Simulation summary

DFT (r2SCAN) run on orthorhombic Sc₅Si₂Bi₂ in No. 64 finished: G = 45 GPa, Young's modulus (Y) = 112 GPa